First-principles data

- La8RhIr5 in I-4: DFT (r2SCAN) electrons per atom (filled shells, Ir 5d) 8.1, band centre from the Fermi level (filled shells, Ir 5d) -2.27 eV
- Rh6In2C in Fm-3m: DFT (r2SCAN) electrons per atom (filled shells, C 2p) 3.0, band centre from the Fermi level (filled shells, C 2p) -6.02 eV